DFT results

## rhombohedral Ge$_3$Hf$_3$N$_8$ (R$\bar{3}$m), ε$_{biax}$ = -1.5% in the (11$\bar{2}$0) plane
OFR2 results
strain energy E$_s$: 6.668 meV per atom
mean in-plane stress (negative in compression): -5.736 GPa

## NbIrSn (F-43m), +1.6% biaxial strain in the (001) plane
r²SCAN results
strain energy E$_s$: 8.712 meV per atom
mean in-plane stress (negative in compression): 4.479 GPa

## Ta3In (P4/mmm), +0.8% uniaxial strain along [001]
PET-OMAD-S (machine-learned potential) results
strain energy E$_s$: 0.520 meV per atom
σ$_{uniaxial}$ (tensile > 0): 1.119 GPa

## rhombohedral ordered In$_{0.5}$Al$_{0.5}$Sb (R3m), under biaxial strain of +1.5% in the (0001) plane, other dimensions fixed
LDA results
strain energy E$_s$: 5.338 meV per atom
mean in-plane stress (negative in compression): 1.745 GPa

## Cd2Zn4S3Se3 (P3m1), +1% biaxial strain in the (10-10) plane
GGA-PBEsol results
strain energy E$_s$: 1.511 meV per atom
mean in-plane stress (negative in compression): 1.070 GPa

## monoclinic Ba$_2$LaO$_6$Ta (C2/m), ε$_{biax}$ = -2% in the (001) plane
r²SCAN results
strain energy E$_s$: 7.442 meV per atom
mean in-plane stress (negative in compression): -3.730 GPa

## PbCd2SeTe2 (Cm), -1.5% uniaxial strain along [010]
LDA results
strain energy E$_s$: 0.843 meV per atom
σ$_{uniaxial}$ (tensile > 0): -0.488 GPa

## rhombohedral AsCd$_4$P$_2$Rb (R$\bar{3}$m), ε$_{biax}$ = +1.5% in the (0001) plane
BEEF-vdW results
strain energy E$_s$: 2.788 meV per atom
mean in-plane stress (negative in compression): 1.230 GPa

## monoclinic Ga$_2$MgSe$_2$Te$_2$ (C2), ε$_{biax}$ = -1% in the (100) plane
MACE-MPA-0 (machine-learned potential) results
strain energy E$_s$: 0.905 meV per atom
mean in-plane stress (negative in compression): -0.487 GPa

## Ga5AlN2P4 (P3m1), -1.6% biaxial strain in the (11-20) plane
PET-OMat-S+D3(BJ) (machine-learned potential) results
strain energy E$_s$: 5.772 meV per atom
mean in-plane stress (negative in compression): -3.425 GPa

## anti-Ruddlesden–Popper Bi$_2$Ca$_4$O, [100]–[001] shear strain: +1.5%
PET-OMat-S (machine-learned potential) results
strain energy E$_s$: 0.475 meV per atom
stress in shear: 0.371 GPa

## orthorhombic Ca$_3$CdO$_4$ (Pmmm), ε$_{biax}$ = -1.5% in the (001) plane
GGA-PBEsol results
strain energy E$_s$: 4.655 meV per atom
mean in-plane stress (negative in compression): -3.783 GPa

## AlN (Fm-3m), -2% biaxial strain in the (110) plane
SG4 results
strain energy E$_s$: 14.94 meV per atom
mean in-plane stress (negative in compression): -14.83 GPa

## trigonal ordered Cd$_{0.75}$Zn$_{0.25}$S$_{0.75}$Te$_{0.25}$ (P3m1), ε$_{biax}$ = +3% in the (0001) plane
BEEF-vdW results
strain energy E$_s$: 10.15 meV per atom
mean in-plane stress (negative in compression): 2.053 GPa

## Be2Zn3CdSe2Te4 (C2), +2% uniaxial strain along [100]
PET-OMat-S (machine-learned potential) results
strain energy E$_s$: 1.472 meV per atom
σ$_{uniaxial}$ (tensile > 0): 0.929 GPa

## PbSnSSe (R3m), -0.8% uniaxial strain along [1-100]
CHGNet 0.3.0 (machine-learned potential) results
strain energy E$_s$: 0.059 meV per atom
σ$_{uniaxial}$ (tensile > 0): -0.078 GPa

## CsLiGeF6 (P312), +3% biaxial strain in the (0001) plane, other dimensions held
r²SCAN results
strain energy E$_s$: 5.542 meV per atom
mean in-plane stress (negative in compression): 1.645 GPa

## chalcopyrite CuInSe$_2$, ε$_{biax}$ = +0.8% in the (110) plane
GGA-PBEsol results
strain energy E$_s$: 0.979 meV per atom
mean in-plane stress (negative in compression): 0.821 GPa

## Cd2HgZnSe4 (Cm), +1.6% biaxial strain in the (001) plane, other dimensions held
r²SCAN results
strain energy E$_s$: 5.023 meV per atom
mean in-plane stress (negative in compression): 1.777 GPa

## rhombohedral ordered In$_{0.5}$Ga$_{0.5}$S (R3m), under uniaxial strain of -0.5% in the [0001] direction
rVV10 results
strain energy E$_s$: 0.071 meV per atom
σ$_{uniaxial}$ (tensile > 0): -0.186 GPa

## orthorhombic O$_2$Te (Fdd2), [100]–[010] shear strain: +4.5%
GGA-PBEsol results
remark: doubtful: it relaxed to a cell whose proportions differ from the given one's by over 8%
strain energy E$_s$: 9.776 meV per atom
stress in shear: 4.501 GPa

## rhombohedral ordered Ga$_{0.8}$Al$_{0.2}$As$_{0.6}$Sb$_{0.4}$ (R3m), ε$_{biax}$ = -1.2% in the (10$\bar{1}$0) plane
PET-OMAD-S+D3(BJ) (machine-learned potential) results
strain energy E$_s$: 2.602 meV per atom
mean in-plane stress (negative in compression): -1.453 GPa

## tetragonal ordered Ge$_{0.5}$Si$_{0.5}$C (P$\bar{4}$m2), ε$_{biax}$ = +2.4% in the (001) plane
GGA-PBEsol results
strain energy E$_s$: 14.84 meV per atom
mean in-plane stress (negative in compression): 8.738 GPa

## tetragonal Al$_3$AsSb$_2$ (I$\bar{4}$m2), under uniaxial strain of +1.5% in the [001] direction
PBEsol+D3(BJ) results
strain energy E$_s$: 1.063 meV per atom
σ$_{uniaxial}$ (tensile > 0): 0.883 GPa

## monoclinic ClHPbSe (C2/m), ε$_{biax}$ = +1.5% in the (001) plane
r²SCAN+rVV10 results
strain energy E$_s$: 0.605 meV per atom
mean in-plane stress (negative in compression): 0.283 GPa

## triclinic Cd$_2$S$_5$SeZn$_4$ (P1), under uniaxial strain of +3% in the [001] direction
Stillinger-Weber (force field) results
strain energy E$_s$: 5.455 meV per atom
σ$_{uniaxial}$ (tensile > 0): 2.724 GPa

## inverse perovskite InNTi$_3$, ε$_{biax}$ = +1% in the (001) plane
rVV10 results
strain energy E$_s$: -0.351 meV per atom
mean in-plane stress (negative in compression): 0.546 GPa

## rock-salt CsF (Fm$\bar{3}$m), under uniaxial strain of +0.8% in the [001] direction
LDA results
strain energy E$_s$: 0.292 meV per atom
σ$_{uniaxial}$ (tensile > 0): 0.487 GPa

## rhombohedral CGeSi$_8$ (R3m), ε$_{biax}$ = +0.5% in the (10$\bar{1}$0) plane
GFN1-xTB (tight binding) results
strain energy E$_s$: 0.201 meV per atom
mean in-plane stress (negative in compression): 0.620 GPa

## cubic Si (Ia$\bar{3}$), uniaxial ε_[111] = +2.4%, ε$_⊥$ = 0
Stillinger-Weber (force field) results
strain energy E$_s$: 1.588 meV per atom
σ$_{uniaxial}$ (tensile > 0): 1.541 GPa

## monoclinic Cd$_2$K$_2$OSe$_2$ (C2/m), ε$_{biax}$ = +3% in the (010) plane
vdW-DF-cx results
strain energy E$_s$: 6.444 meV per atom
mean in-plane stress (negative in compression): 1.430 GPa

## zinc-blende HgTe, ε$_{biax}$ = -1.2% in the (001) plane
PET-MAD-S 1.6+D3(BJ) (machine-learned potential) results
strain energy E$_s$: 0.664 meV per atom
mean in-plane stress (negative in compression): -0.299 GPa